PBEsol ΔSCF on r2SCAN geometries predicts that Cl on O's site next to Cl on O's site in Cu2O (space group Pn-3m) (charge -2, atom: Cl with 4 Cu at 2.17 to 2.54 Å and 1 O at 2.77 Å, part of the defect) (remark: such values missed their lab check, which had only other elements) has a ΔEB(Cl 2p) relative to Cl_O (q = +1) of -3.92 eV.